DFT results

GaAgLu2 [P4/mmm], at 6 GPa | PBE | D(E) averaged from about 0.2 eV below to about 0.2 eV above EF 0.544 states/eV per atom
MoWO6 [P4/mmm], at 2.5 GPa | SevenNet-0 (machine-learned potential) | cell volume per atom 14 A^3/atom